{"compound": "Mo4S4Se3Te", "space_group": "P3m1", "system": "neutral point defect v(Mo) (site 3 of 4), 36 atoms per supercell", "method": "LDA", "remark": "doubtful", "net μ_spin per cell [μ_B]": 0.001}
{"compound": "In5PAsSb3", "space_group": "R3m", "system": "(11-20) surface, 6.7 Å film", "method": "PBEsol", "ionization energy [eV]": 4.79}
{"compound": "WGe2 (001)", "space_group": "I4/mmm", "system": "16.6 Å thick layer", "method": "rVV10", "computed band gap [eV]": 0.00}
{"compound": "NaBaP", "space_group": "P-62m", "method": "PBE", "computed band gap [eV]": 0.81}